First-principles data

Q: What does HISS give for AgCuHgGeSe4 (space group I-4)?
A: The CBM effective mass is 0.09 m_e.